DFT results

With r2SCAN meta-GGA, we obtain for an As atom occupying a N lattice site (As(N)) (site 3 of 4) in In5GaN4Sb2 (Cm, no. 8) (8.33% As) an average DOS within approximately ±0.4 eV of the Fermi level of 0.126 states/eV per atom.